DFT results

Crystal, System, Theory, Remark, "Core-level C 1s binding energy (from the vacuum level of the adsorbate-free surface, calibrated to one measured line) [eV]"
amorphous SiO2 bearing 4.1 OH groups per square nanometer, "C atom (in C4H11O2Si; bonded to 2 H and 2 C) of the adsorbed product of the step O-Si(nPr)(OMe)2* + H2O → O-Si(nPr)(OH)(OMe)* + MeOH (earlier: Si(nPr)(OMe)3 binds at O-H and loses OMe as MeOH), surface coverage 0.69 nm⁻²", PBEsol ΔSCF on r2SCAN+rVV10 geometries, "its lab check passed, but had no case like this; one small patch, and a learned potential made the glass; the surface is metastable, as it has a lower form; the product may have lower forms", 290.04